Calculated properties

r2SCAN predicts that a-HfO2 with a CdPt metal gate (remark: a learned potential made the glass; this method failed a lab check: effective work function on HfO₂) has a metal gate effective work function of 4.223 eV. r2SCAN gives a-Al2O3 with a W3V metal gate (remark: a learned potential made the glass; this method failed a lab check: effective work function on HfO₂) a metal gate effective work function of 3.818 eV. r2SCAN gives a-HfSiO4 with a largely disordered AuLa metal gate (remark: a learned potential made the glass; this method failed its lab check) a metal gate effective work function of 3.639 eV. r2SCAN gives Nb3Ba on amorphous ZrO2 (remark: a learned potential made the glass; this method failed a lab check: effective work function on HfO₂) a metal gate effective work function of 3.555 eV. r2SCAN gives a-Al2O3 with a crystalline MoWN2 metal gate (remark: a learned potential made the glass; this method failed its lab check) a metal gate effective work function of 4.358 eV. r2SCAN gives a-Al2O3 with an Os3Ag metal gate (remark: a learned potential made the glass; this method failed a lab check: effective work function on HfO₂) a metal gate effective work function of 4.179 eV. r2SCAN predicts that a-HfSiO4 with a crystalline Zr3MoN4 metal gate (remark: a learned potential made the glass; this method failed its lab check) has a metal gate effective work function of 3.981 eV. r2SCAN gives a-HfO2 with a crystalline ReTa metal gate (remark: a learned potential made the glass; this method failed its lab check) a metal gate effective work function of 4.019 eV. r2SCAN gives a-HfSiO4 with a W metal gate (remark: a learned potential made the glass; this method failed a lab check: effective work function on HfO₂) a metal gate effective work function of 4.294 eV. r2SCAN predicts that largely disordered Al3Ni on amorphous HfO2 with 4.5 O/nm² between them (remark: a learned potential made the glass; this method failed its lab check) has a metal gate effective work function of 3.337 eV. r2SCAN predicts that crystalline Nb3Ta on amorphous Al2O3 with 4.5 O/nm² between them (remark: a learned potential made the glass; this method failed its lab check) has a metal gate effective work function of 4.017 eV. r2SCAN gives TcTi on amorphous HfO2 (remark: a learned potential made the glass; this method failed a lab check: effective work function on HfO₂) a metal gate effective work function of 3.853 eV. r2SCAN predicts that a-Al2O3 with a crystalline W3AlN4 metal gate, interfacial oxygen 7 nm⁻² (remark: a learned potential made the glass; this method failed its lab check) has a metal gate effective work function of 5.227 eV. r2SCAN gives crystalline VAlC2 on amorphous HfO2 (remark: a learned potential made the glass; this method failed its lab check) a metal gate effective work function of 3.635 eV. r2SCAN gives Zn3Al on amorphous Al2O3 (remark: a learned potential made the glass; this method failed a lab check: effective work function on HfO₂) a metal gate effective work function of 3.732 eV. r2SCAN predicts that a-ZrO2 with a crystalline AgIr metal gate, interfacial oxygen 4.5 nm⁻² (remark: a learned potential made the glass; this method failed its lab check) has a metal gate effective work function of 5.490 eV.